Crystal  Space group  Case  Method  Remark  Result
HfTiSe2Te2  P2/m, #10  -  PBE+D3(BJ)  -  D(E) averaged from about 0.2 eV below to about 0.2 eV above EF 0.288 states/eV per atom
Ru2Al3  I4/mmm  -  GGA-PBE  -  D(E) averaged from about 0.2 eV below to about 0.2 eV above EF 0.270 states/eV per atom
tetragonal CrB  -  (110) surface, slab thickness = 6.1 Å  r2SCAN+rVV10  doubtful  D(E) averaged from about 0.2 eV below to about 0.2 eV above EF 0.665 states/eV per atom
CoNiGeSi  Pmn2_1, #31  (010) surface, slab thickness = 5.3 Å  r²SCAN  -  D(E) averaged from about 0.2 eV below to about 0.2 eV above EF 0.987 states/eV per atom
BaGe3  P63/mmc  (10-11) surface, 11.5 Å film  GGA-PBEsol  -  D(E) averaged from about 0.2 eV below to about 0.2 eV above EF 0.248 states/eV per atom
Hf2CN  P4/mmm  (110) surface, 6.8 Å film  GGA-PBEsol  -  D(E) averaged from about 0.2 eV below to about 0.2 eV above EF 0.238 states/eV per atom
Hf  -  (10-10)-oriented film, about 11 Å thick, with tantalum in place of the outermost hafnium  GGA-PBEsol  -  D(E) averaged from about 0.2 eV below to about 0.2 eV above EF 1.459 states/eV per atom
RuNi2Al3  Cmmm, #65  (100) surface, slab thickness = 8.1 Å  r²SCAN  -  D(E) averaged from about 0.2 eV below to about 0.2 eV above EF 0.531 states/eV per atom
Ti3CN2  P-3m1, #164  -  GGA-PBE  -  D(E) averaged from about 0.2 eV below to about 0.2 eV above EF 0.394 states/eV per atom
TaVC2  P4/mmm, #123  (110) surface, slab thickness = 8.6 Å  PW91  -  D(E) averaged from about 0.2 eV below to about 0.2 eV above EF 0.548 states/eV per atom
Pt2Al3  P-3m1, #164  (10-10) surface, slab thickness = 14.6 Å  GGA-PBEsol  -  D(E) averaged from about 0.2 eV below to about 0.2 eV above EF 0.247 states/eV per atom
TiNbN2  P-6m2, #187  (11-20) surface, slab thickness = 7.4 Å  GGA-PBE  -  D(E) averaged from about 0.2 eV below to about 0.2 eV above EF 0.755 states/eV per atom
ZrTi2N2O  I4mm, #107  (110) surface, slab thickness = 8.7 Å  GGA-PBEsol  -  D(E) averaged from about 0.2 eV below to about 0.2 eV above EF 0.502 states/eV per atom
KFe2As2  I4/mmm  (101) surface, 7.1 Å film  GGA-PBEsol  -  D(E) averaged from about 0.2 eV below to about 0.2 eV above EF 0.761 states/eV per atom; spin polarization ratio near the Fermi energy -54.88 %; largest local spin magnetic moment μ_spin 2.129 Bohr magnetons
WGeSi  I4mm, #107  -  GGA-PBEsol  -  D(E) averaged from about 0.2 eV below to about 0.2 eV above EF 0.160 states/eV per atom; average Fermi velocity 4.957 10⁵ m/s; G_Hill 168.1 GPa; E_Hill 399.4 GPa; elastic modulus C11 388.2 GPa; elastic modulus C12 137.1 GPa
RuIr  P4/mmm, #123  (110) surface, slab thickness = 3.8 Å  LDA  -  D(E) averaged from about 0.2 eV below to about 0.2 eV above EF 1.905 states/eV per atom
Ca2GaSn  Amm2  (010) surface, 6.8 Å film  GGA-PBE  -  D(E) averaged from about 0.2 eV below to about 0.2 eV above EF 0.716 states/eV per atom
face-centered cubic Mg  -  (311) surface, slab thickness = 8.1 Å  PBEsol+D3(BJ)  -  D(E) averaged from about 0.2 eV below to about 0.2 eV above EF 0.485 states/eV per atom
RuCoNiAl  F-43m, #216  (110) surface, slab thickness = 8.1 Å  LDA  -  D(E) averaged from about 0.2 eV below to about 0.2 eV above EF 1.422 states/eV per atom; spin polarization ratio near the Fermi energy -2.11 %; largest local spin magnetic moment μ_spin 1.224 Bohr magnetons
alpha-TiCl3  R-3, #148  nanosheet, 2-layer stack  rev-vdW-DF2  -  D(E) averaged from about 0.2 eV below to about 0.2 eV above EF 0.688 states/eV per atom; spin polarization ratio near the Fermi energy 99.91 %; largest local spin magnetic moment μ_spin 0.835 Bohr magnetons
VW  Cmmm  (100) surface, 10.8 Å film  optB88-vdW  -  D(E) averaged from about 0.2 eV below to about 0.2 eV above EF 1.433 states/eV per atom
NaAlGe  P4/nmm  (100) surface, 10.4 Å film  r²SCAN  -  D(E) averaged from about 0.2 eV below to about 0.2 eV above EF 0.143 states/eV per atom
Si2CGe  R3m, #160  (11-20) surface, slab thickness = 6.7 Å  GGA-PBEsol  -  D(E) averaged from about 0.2 eV below to about 0.2 eV above EF 0.335 states/eV per atom
MnCoAlSi  F-43m, #216  (110) surface, slab thickness = 5.9 Å  GGA-PBE  doubtful  D(E) averaged from about 0.2 eV below to about 0.2 eV above EF 1.390 states/eV per atom